Simulation summary

| Formula | Space group | System | Method | Remark | Result |
|---|---|---|---|---|---|
| ZrTa2MoS8 | Pmm2 | neutral missing S atom (VS) (next to 1 Ta and 2 Zr), 24 atoms per supercell | r2SCAN+rVV10 | doubtful: the cells may be in different spin or electronic states, so their differences needn't come from the stated change | electronic DOS in a window of about ±0.4 eV centered on the Fermi energy 0.387 states/eV per atom |
| pyrite-type PdN2 | - | Rh-for-Pd substitution (RhPd), 1/8 substitution | SCAN | - | calculated gap between the highest occupied and lowest unoccupied levels 0.000 eV |